Simulation summary

Within DFT (PBEsol), monoclinic Hg₂Pd₃ (space group C2/m) is found to have a mean distance from the Pd site to its 12 nearest neighbours of 2.853 Å. Within DFT (r2SCAN), monoclinic Pd₄Au (space group C2/m) is found to have a mean distance from the Pd site to its 12 nearest neighbours of 2.789 Å. monoclinic Pd₅Sn (space group C2) was studied in DFT (r2SCAN), where its mean distance from the Pd site to its 12 nearest neighbours equals 2.807 Å. monoclinic FeCo₃Pd₂ (space group P2/m) was studied in DFT (PBEsol), where its mean distance from the Pd site to its 12 nearest neighbours equals 2.614 Å. monoclinic Rh₃PdGa₂ (space group P2/m) was studied in DFT (r2SCAN), where its mean distance from the Pd site to its 12 nearest neighbours equals 2.732 Å.